Computed values

Ru2CoAl3 [P4/mmm, tetragonal] | PET-OMat-S (machine-learned potential) | formation energy from the elements: -0.61 eV per atom
Na2CuAs [Cmcm, orthorhombic] | SevenNet-l3i5 (machine-learned potential) | lowest optical phonon frequency at Γ (imaginary shown as negative): 84.79 cm⁻¹
Nb3Mo [Immm, orthorhombic] | PBEsol | lowest optical phonon frequency at Γ (imaginary shown as negative): 169.7 cm⁻¹
CsKPdH2 [I4mm] | r²SCAN | volume per atom: 24.7 Å³ per atom
Co5Al4Si [P4/mmm] | AM05 | DOS near E_F (about ±0.2 eV): 0.623 states/eV per atom | spin polarisation of the electronic states near the Fermi level: 9.08 % | maximum atom-resolved spin moment: 0.341 Bohr magnetons
InAl2PAs2 [I-4m2, tetragonal], at 2 GPa | PBEsol | calculated lowest direct bandgap: 1.250 eV
Sr2CoO3 [Immm] | r²SCAN | formation energy from the elements: -2.39 eV per atom
Mg5Y3 [I4/mmm] | PBEsol | ρ(300 K): 50.8 μΩ cm